Simulation summary

## a shorted capacitor of polar (Pca21) ZrO2 (001) between Co-ended CoSi2(001) electrodes, 8 cation planes thick, fluorite-type CoSi2 strained to fit the film, abrupt single-domain model, polarization counted from cubic fluorite
LDA on r2SCAN+rVV10 geometries results
remark: the same calculation in HSE06 missed its lab check
electron barrier (interface that the polarization points away from): 1.23 eV
electron barrier (interface that the polarization points toward): 2.23 eV
hole barrier (interface that the polarization points away from): 2.59 eV
hole barrier (interface that the polarization points toward): 1.59 eV

## shorted FeCAP made of (001)-oriented Pca21 Hf0.5Zr0.5O2 and W(110) electrodes, 8 cation planes thick, ordered alloy, bcc W strained to fit the film, abrupt single-domain model, polarization counted from cubic fluorite, with 1/2 O removed for each outermost cation at its top interface, polarized away from the top interface
TASK on r2SCAN+rVV10 geometries results
remark: the same calculation in HSE06 missed its lab check
electron barrier (interface that the polarization points away from): 1.94 eV
electron barrier (interface that the polarization points toward): 2.29 eV
hole barrier (interface that the polarization points away from): 3.42 eV
hole barrier (interface that the polarization points toward): 3.07 eV

## wurtzite GaN(0001) film sandwiched between two Cu(111) electrodes under short-circuit boundary conditions, single-domain film of 8 cation layers, abrupt interfaces, fcc-Cu coherently strained to the film
PBEsol with a finer k-mesh on r2SCAN+rVV10 geometries results
remark: the same calculation in HSE06 missed its lab check; in GaN, electron barriers came out too high and hole barriers too low
electron barrier (interface that the polarization points away from): 0.85 eV
electron barrier (interface that the polarization points toward): 0.93 eV
hole barrier (interface that the polarization points away from): 1.06 eV
hole barrier (interface that the polarization points toward): 0.99 eV

## wurtzite Al0.67Sc0.33N(0001) film sandwiched between two Pt(111) electrodes under short-circuit boundary conditions, 8 cation planes thick, ordered alloy with zigzag chains of the rarer cation, fcc Pt strained to fit the film, abrupt single-domain model, with Si in place of all the outermost cations at its top interface, polarized toward the top interface
LDA on r2SCAN+rVV10 geometries results
remark: the same calculation in HSE06 missed its lab check; an electrode reconstructed
electron barrier (interface that the polarization points away from): 1.37 eV
electron barrier (interface that the polarization points toward): 2.04 eV
hole barrier (interface that the polarization points away from): 1.32 eV
hole barrier (interface that the polarization points toward): 0.66 eV

## wurtzite Al0.67Sc0.33N(0001) film sandwiched between two Al(111) electrodes under short-circuit boundary conditions, 8 cation planes thick, ordered alloy with zigzag chains of the rarer cation, fcc Al strained to fit the film, abrupt single-domain model, with 1/3 N removed for each outermost cation at its top interface, polarized away from the top interface
PBEsol with a finer k-mesh on r2SCAN+rVV10 geometries results
remark: the same calculation in HSE06 missed its lab check
electron barrier (interface that the polarization points away from): 0.54 eV
electron barrier (interface that the polarization points toward): 0.85 eV
hole barrier (interface that the polarization points away from): 2.28 eV
hole barrier (interface that the polarization points toward): 1.97 eV

## a shorted capacitor of monoclinic (P21/c) HfO2 (001) between W(110) electrodes, 8 cation planes thick, clamped to the polar phase's lattice, twofold axis a along the polar phase's long axis, bcc W strained to fit the film, abrupt single-domain model
HSE06 band edges on the r2SCAN+rVV10 line-up results
remark: this method missed its lab check
electron barrier (mean of both interfaces): 1.75 eV
hole barrier (mean of both interfaces): 3.98 eV

## a shorted capacitor of wurtzite AlN (0001) between NbO2-ended SrNbO3(001) electrodes, 8 cation planes thick, cubic perovskite SrNbO3 strained to fit the film, abrupt single-domain model
HSE06 band edges on the r2SCAN+rVV10 line-up results
remark: this method missed its lab check; the electrode is strained by up to 5.7%; an electrode reconstructed
electron barrier (interface that the polarization points away from): 2.54 eV
electron barrier (interface that the polarization points toward): 2.13 eV
hole barrier (interface that the polarization points away from): 3.12 eV
hole barrier (interface that the polarization points toward): 3.53 eV

## short-circuited TaN(111)/Ga0.67Sc0.33N(0001)/TaN(111) capacitor with a wurtzite film and Ta-terminated electrodes, single-domain film of 8 cation layers, zigzag-chain ordering of the minority cation, NaCl-type TaN coherently strained to the film
r2SCAN+rVV10 results
remark: the same calculation in HSE06 missed its lab check; the electrode is strained by up to 6.5%; an interface reacted
electron barrier (interface that the polarization points away from): 1.79 eV
electron barrier (interface that the polarization points toward): 1.09 eV
hole barrier (interface that the polarization points away from): 1.64 eV
hole barrier (interface that the polarization points toward): 2.34 eV

## LaNiO3(001)/Pca2_1-ZrO2(001)/LaNiO3(001) heterostructure in short circuit with LaO electrode termination at both interfaces, 8 cation planes thick, cubic perovskite LaNiO3 strained to fit the film, abrupt single-domain model, polarization counted from cubic fluorite
LDA on r2SCAN+rVV10 geometries results
remark: the same calculation in HSE06 missed its lab check; the electrode is strained by up to 5.7%; an electrode reconstructed
electron barrier (interface that the polarization points away from): 2.45 eV
electron barrier (interface that the polarization points toward): 2.14 eV
hole barrier (interface that the polarization points away from): 1.32 eV
hole barrier (interface that the polarization points toward): 1.62 eV

## short-circuited NbN(111)/GaN(0001)/NbN(111) capacitor with a wurtzite film and N-terminated electrodes, single-domain film of 8 cation layers, sharp interfaces, rocksalt NbN electrodes strained to the film lattice
r2SCAN+rVV10 results
remark: the same calculation in HSE06 missed its lab check; in GaN, electron barriers came out too high and hole barriers too low
electron barrier (interface that the polarization points away from): 1.52 eV
electron barrier (interface that the polarization points toward): 1.09 eV
hole barrier (interface that the polarization points away from): 0.81 eV
hole barrier (interface that the polarization points toward): 1.24 eV

## shorted FeCAP made of (111)-oriented Pca21 Hf0.5Zr0.5O2 and Ru(0001) electrodes, 6 cation planes thick, ordered alloy, hcp Ru strained to fit the film, abrupt single-domain model, polarization counted from cubic fluorite, with Nb in place of all the outermost cations and 1/2 O added for each outermost cation at its top interface, polarized toward the top interface
PBEsol with a finer k-mesh on r2SCAN+rVV10 geometries results
remark: the same calculation in HSE06 missed its lab check; the film became distorted at an interface
electron barrier (interface that the polarization points away from): 1.65 eV
electron barrier (interface that the polarization points toward): 1.54 eV
hole barrier (interface that the polarization points away from): 2.44 eV
hole barrier (interface that the polarization points toward): 2.55 eV

## a shorted capacitor of polar (Pca21) Hf0.5Zr0.5O2 (001) on W(110) and under Mo(110), 8 cation planes thick, ordered alloy, bcc W and bcc Mo strained to fit the film, abrupt single-domain model, polarization counted from cubic fluorite, polarized toward the top interface
r2SCAN+rVV10 results
remark: the same calculation in HSE06 missed its lab check
electron barrier (interface that the polarization points away from): 1.55 eV
electron barrier (interface that the polarization points toward): 1.43 eV
hole barrier (interface that the polarization points away from): 3.06 eV
hole barrier (interface that the polarization points toward): 3.18 eV

## short-circuited Al(001)/BaTiO3(001)/Al(001) capacitor with a tetragonal P4mm film, 16 cation planes thick, ending in TiO2 below and BaO above, fcc Al strained to fit the film, abrupt single-domain model, polarized away from the top interface
HSE06 band edges on the r2SCAN+rVV10 line-up results
remark: this method missed its lab check; an electrode reconstructed; carriers spilled into the film in r2SCAN+rVV10, so barriers and fields reflect a pinned band edge, not the interface
electron barrier (interface that the polarization points away from): -0.02 eV
electron barrier (interface that the polarization points toward): 0.27 eV
hole barrier (interface that the polarization points away from): 3.34 eV
hole barrier (interface that the polarization points toward): 3.05 eV

## a shorted capacitor of polar (Pca21) Hf0.5Zr0.5O2 (001) between Mo(110) electrodes, 8 cation planes thick, ordered alloy, bcc Mo strained to fit the film, abrupt single-domain model, polarization counted from cubic fluorite, with Nb in place of all the outermost cations and 1/2 O added for each outermost cation at its top interface, polarized toward the top interface
LDA on r2SCAN+rVV10 geometries results
remark: the same calculation in HSE06 missed its lab check
electron barrier (interface that the polarization points away from): 1.37 eV
electron barrier (interface that the polarization points toward): 1.35 eV
hole barrier (interface that the polarization points away from): 2.62 eV
hole barrier (interface that the polarization points toward): 2.64 eV

## polar Pca2_1 Hf0.5Zr0.5O2(001) slab between the Mo faces of two MoN(0001) electrodes shorted together, 8 cation planes in the ordered alloy film, lattice mismatch taken up by straining the NiAs-type MoN, sharp-interface monodomain model, polarization relative to the cubic fluorite parent
RPBE on r2SCAN+rVV10 geometries results
remark: the same calculation in HSE06 missed its lab check; the electrode is strained by up to 8.1%
electron barrier (interface that the polarization points away from): 1.18 eV
electron barrier (interface that the polarization points toward): 1.90 eV
hole barrier (interface that the polarization points away from): 2.98 eV
hole barrier (interface that the polarization points toward): 2.27 eV

## short-circuited MIM structure (insulator: wurtzite AlN(0001), electrodes: VN(110)), single-domain film of 8 cation layers, sharp interfaces, rocksalt VN electrodes strained to the film lattice
r2SCAN+rVV10 results
remark: the same calculation in HSE06 missed its lab check; the electrode is strained by up to 7.3%; an electrode reconstructed
electron barrier (interface that the polarization points away from): 3.03 eV
electron barrier (interface that the polarization points toward): 2.52 eV
hole barrier (interface that the polarization points away from): 1.88 eV
hole barrier (interface that the polarization points toward): 2.40 eV